DFT results

Compound; Space group; Method; Result
Br6CrIn2Tl; #14; r2SCAN+U+rVV10; "nearest neighbours (Cr–Br) 2.52 Å; nearest neighbours (In–Br) 3.15 Å; nearest neighbours (Tl–Br) 3.23 Å"
GeSbTe2Y4; #10; r2SCAN+rVV10; "nearest neighbours (Y–Ge) 2.89 Å; nearest neighbours (Y–Sb) 3.01 Å; nearest neighbours (Y–Te) 3.09 Å"
CuAu3GaAl; P21/m; r2SCAN; "nearest neighbours (Au–Al) 2.56 Å; nearest neighbours (Cu–Cu) 2.56 Å; nearest neighbours (Cu–Ga) 2.65 Å"
Ac2MnS6Sc; #14; r2SCAN; "nearest neighbours (Mn–S) 2.36 Å; nearest neighbours (Sc–S) 2.51 Å; nearest neighbours (Ac–S) 3.01 Å"
GaLa3; #11; r2SCAN; nearest neighbours (La–Ga) 3.19 Å
CoLa6Mg2Ni; #87; r2SCAN; "nearest neighbours (La–Co) 2.58 Å; nearest neighbours (La–Ni) 2.68 Å; nearest neighbours (La–Mg) 3.63 Å"
AlCrGa2S6; #15; r2SCAN; "nearest neighbours (Ga–S) 2.25 Å; nearest neighbours (Al–S) 2.38 Å; nearest neighbours (Cr–S) 2.39 Å"
C2NbTi3; #166; r2SCAN; "nearest neighbours (Ti–C) 2.11 Å; nearest neighbours (Nb–C) 2.14 Å"
B2 ScCu; Pm-3m; r2SCAN; nearest neighbours (Sc–Cu) 2.80 Å
CHf2Ni2Rh4; #139; r2SCAN; "nearest neighbours (Ni–C) 1.89 Å; nearest neighbours (Rh–C) 2.03 Å; nearest neighbours (Hf–Rh) 2.75 Å"
Ta4Ti3W2; #2; r2SCAN; "nearest neighbours (Ti–W) 2.70 Å; nearest neighbours (Ti–Ti) 2.72 Å; nearest neighbours (Ta–W) 2.73 Å"
Mg2Ni2Cu; P4/mbm; r2SCAN; "nearest neighbours (Ni–Ni) 2.24 Å; nearest neighbours (Ni–Cu) 2.37 Å; nearest neighbours (Mg–Ni) 2.56 Å"
CuF5Zn; #15; r2SCAN; "nearest neighbours (Cu–F) 1.87 Å; nearest neighbours (Zn–F) 1.90 Å"
IrNiTi2; #225; r2SCAN; "nearest neighbours (Ti–Ir) 2.64 Å; nearest neighbours (Ti–Ni) 2.64 Å"
Th3P4-type As4Pa3; -; r2SCAN; nearest neighbours (Pa–As) 2.93 Å
ZrVTe4; C2/m; r2SCAN+rVV10; "nearest neighbours (V–Te) 2.76 Å; nearest neighbours (Zr–Te) 2.86 Å"